crystal  symmetry  functional  binding energy of the lowest direct exciton [eV]  energy of the lowest bright exciton [eV]  reflectance at 589 nm [%]  refractive index at 589 nm
gallium ferrite  P63/mmc  HSE06+BSE  0.444  3.252  15.18  2.276